Calculated properties

r2SCAN run on P1 Rh1 Ta1 (#157), neutral vacancy on the P sublattice (3-fold site), supercell of 27 atoms finished: average outward relaxation of the first-neighbor shell around the defect = 0.106 Å, maximum host-atom displacement = 0.263 Å
r2SCAN run on Ge4 Sn3 (#8), neutral vacancy on the Ge sublattice (site 3 of 8), supercell of 42 atoms finished: average outward relaxation of the first-neighbor shell around the defect = -0.381 Å, maximum host-atom displacement = 0.696 Å
HSE06 run on RbBe2F5 (C2), neutral Be vacancy, 32-atom cell finished: average outward relaxation of the first-neighbor shell around the defect = -0.035 Å, maximum host-atom displacement = 1.179 Å
r2SCAN run on Ba2 Ga3 Si1 Zn4 (#115), neutral vacancy on the Ga sublattice (5-fold site), supercell of 30 atoms finished: average outward relaxation of the first-neighbor shell around the defect = 0.308 Å, maximum host-atom displacement = 0.315 Å
r2SCAN run on Fe1 O8 Sb1 Sr4 (#65), neutral vacancy on the Sr sublattice (site 2 of 2), supercell of 28 atoms (remark: not the ground state) finished: average outward relaxation of the first-neighbor shell around the defect = 0.123 Å, maximum host-atom displacement = 0.250 Å
r2SCAN+D3(BJ) run on Pt3 S5 Se5 Zr2 (#156), neutral vacancy on the Zr sublattice (next to 6 S), supercell of 45 atoms finished: average outward relaxation of the first-neighbor shell around the defect = 0.093 Å, maximum host-atom displacement = 0.565 Å
r2SCAN+D3(BJ) run on Cd1 O4 Sn1 Zn2 (#6), neutral Zn-on-Sn antisite, supercell of 32 atoms (remark: doubtful: a label or description may not fit the structure that was computed) finished: average outward relaxation of the first-neighbor shell around the defect = 0.073 Å, maximum host-atom displacement = 0.331 Å
r2SCAN run on ZrTi3V2Si6 (Pm), neutral Zr-on-Ti antisite (next to 8 Si, 2 Ti and 2 Zr), 24-atom cell finished: average outward relaxation of the first-neighbor shell around the defect = 0.043 Å, maximum host-atom displacement = 0.104 Å
r2SCAN run on ordered In₀.₃₇₅Ga₀.₂₅Al₀.₃₇₅As (#16), neutral As-on-Al antisite (site 2 of 2), supercell of 32 atoms finished: average outward relaxation of the first-neighbor shell around the defect = 0.140 Å, maximum host-atom displacement = 0.143 Å
r2SCAN run on In1 Mn7 N2 (#123), neutral vacancy on the N sublattice, supercell of 40 atoms finished: average outward relaxation of the first-neighbor shell around the defect = -0.033 Å, maximum host-atom displacement = 0.060 Å
HSE06 run on La2 Lu1 O6 Y1 (#14), neutral Lu-on-Y antisite, supercell of 40 atoms finished: average outward relaxation of the first-neighbor shell around the defect = -0.024 Å, maximum host-atom displacement = 0.032 Å
r2SCAN run on Mg4RhGa (I4/mcm), neutral Ga vacancy, 24-atom cell finished: average outward relaxation of the first-neighbor shell around the defect = -0.043 Å, maximum host-atom displacement = 0.238 Å
r2SCAN run on Ba2 Cu1 Ga3 Ge4 (#115), neutral Ge-on-Ga antisite (5-fold site), supercell of 30 atoms finished: average outward relaxation of the first-neighbor shell around the defect = 0.026 Å, maximum host-atom displacement = 0.045 Å
r2SCAN run on As2 Se6 Sn3 (#147), neutral vacancy on the Se sublattice, supercell of 33 atoms finished: average outward relaxation of the first-neighbor shell around the defect = -0.830 Å, maximum host-atom displacement = 0.959 Å
r2SCAN+D3(BJ) run on Hf3SnSSe7 (P3m1), neutral Se vacancy (site 3 of 7), 36-atom cell finished: average outward relaxation of the first-neighbor shell around the defect = 0.382 Å, maximum host-atom displacement = 0.400 Å
PBEsol run on Ce2 Ga10 Ni1 (#139), neutral vacancy on the Ga sublattice (site 1 of 4), supercell of 26 atoms finished: average outward relaxation of the first-neighbor shell around the defect = -0.367 Å, maximum host-atom displacement = 0.374 Å
r2SCAN run on TiW2MoAl12 (Pmm2), neutral Al vacancy (site 7 of 8), 32-atom cell finished: average outward relaxation of the first-neighbor shell around the defect = -0.052 Å, maximum host-atom displacement = 0.164 Å
r2SCAN run on Al1 B1 P2 (#31), neutral vacancy on the Al sublattice, supercell of 32 atoms finished: average outward relaxation of the first-neighbor shell around the defect = -0.216 Å, maximum host-atom displacement = 0.478 Å
r2SCAN run on Al4 Cu7 Ga1 (#2), neutral vacancy on the Al sublattice (next to 3 Al, 8 Cu and 1 Ga), supercell of 24 atoms finished: average outward relaxation of the first-neighbor shell around the defect = -0.037 Å, maximum host-atom displacement = 0.258 Å
PBEsol run on Mn1 Se4 Ta2 (#2), neutral vacancy on the Ta sublattice, supercell of 28 atoms finished: average outward relaxation of the first-neighbor shell around the defect = -0.028 Å, maximum host-atom displacement = 0.258 Å
r2SCAN run on HfZr5N6 (P-6m2), neutral N vacancy (site 1 of 3), 48-atom cell finished: average outward relaxation of the first-neighbor shell around the defect = 0.039 Å, maximum host-atom displacement = 0.059 Å
r2SCAN run on ordered TiPtGe₀.₂₅Si₀.₇₅ (#160), neutral vacancy on the Si sublattice (site 3 of 3), supercell of 36 atoms finished: average outward relaxation of the first-neighbor shell around the defect = 0.078 Å, maximum host-atom displacement = 0.088 Å
r2SCAN run on Zr3N4 (R-3m), neutral N vacancy (4-fold site), 28-atom cell finished: average outward relaxation of the first-neighbor shell around the defect = 0.056 Å, maximum host-atom displacement = 0.200 Å
r2SCAN run on Mg2 Pt5 Sb1 (#55), neutral vacancy on the Sb sublattice, supercell of 32 atoms finished: average outward relaxation of the first-neighbor shell around the defect = -0.080 Å, maximum host-atom displacement = 0.211 Å
r2SCAN run on C1 N2 Nb3 (#36), neutral vacancy on the Nb sublattice (next to 1 C and 5 N), supercell of 24 atoms finished: average outward relaxation of the first-neighbor shell around the defect = 0.087 Å, maximum host-atom displacement = 0.120 Å
r2SCAN run on Ni1 Sn1 Y1 (#157), neutral vacancy on the Ni sublattice (next to 6 Sn and 3 Y), supercell of 27 atoms finished: average outward relaxation of the first-neighbor shell around the defect = 0.007 Å, maximum host-atom displacement = 0.096 Å
r2SCAN run on In1 La3 O3 (#12), neutral vacancy on the O sublattice (site 2 of 3), supercell of 28 atoms finished: average outward relaxation of the first-neighbor shell around the defect = 0.080 Å, maximum host-atom displacement = 0.130 Å
r2SCAN run on Al5 Fe1 Sc1 (#123), neutral Sc-on-Al antisite (12-fold site), supercell of 28 atoms finished: average outward relaxation of the first-neighbor shell around the defect = 0.053 Å, maximum host-atom displacement = 0.068 Å
r2SCAN run on Mo2 V1 (#63), neutral vacancy on the vanadium sublattice, supercell of 36 atoms finished: average outward relaxation of the first-neighbor shell around the defect = -0.034 Å, maximum host-atom displacement = 0.046 Å
r2SCAN run on In2 La6 O1 (#225), neutral La-on-In antisite, supercell of 36 atoms finished: average outward relaxation of the first-neighbor shell around the defect = 0.016 Å, maximum host-atom displacement = 0.164 Å
r2SCAN run on Ir2 Pt1 Rh9 (#123), neutral vacancy on the Rh sublattice (site 4 of 4), supercell of 48 atoms finished: average outward relaxation of the first-neighbor shell around the defect = -0.034 Å, maximum host-atom displacement = 0.057 Å
r2SCAN run on HfNiCuIn (P-3m1), neutral Hf-on-Cu antisite, 32-atom cell finished: average outward relaxation of the first-neighbor shell around the defect = 0.079 Å, maximum host-atom displacement = 0.218 Å